PdV4S8 (I-4m2)
functional: r²SCAN
DOS(EF): 0.19 per eV per atom